When the reaction O-Sn(NMe2)3* + H2O → O-Sn(NMe2)2(OH)* + HNMe2 (co-reactant's ligand exchange; following O-H* + Sn(NMe2)4 → O-Sn(NMe2)3* + HNMe2; the grafted Sn is bonded to one O of the surface) on hydroxylated (101) surface of α-cristobalite SiO₂, 4.9 OH nm⁻², all single silanols (1.63 nm² cell) is calculated with ωB97M-V//r²SCAN+rVV10 (remark: r2SCAN+rVV10 missed its lab check on barriers; a barrierless path may exist; a lower path may exist), the activation barrier (from the adsorbed state) is 0.35 eV, the transition-state energy (relative to the separated reactants) is -0.37 eV, the reverse barrier (from the adsorbed products) is 0.34 eV and the overall barrier (largest rise from any state to a later one, desorption included) is 0.68 eV.
When the reaction SiCl2(g) + Cl* → SiCl3* (insertion in a surface bond) at a surface Si atom on biaxially strained Cl-covered Si(001)-(2×1), ε = +3.0% (2.51 nm² cell) is calculated with RPBE//r²SCAN+rVV10 (remark: not checked against measurements), the activation barrier (from the adsorbed state) is 0.74 eV, the transition-state energy (relative to the separated reactants) is 0.89 eV, the reverse barrier is 1.39 eV and the overall barrier (largest rise from any state to a later one) is 0.89 eV.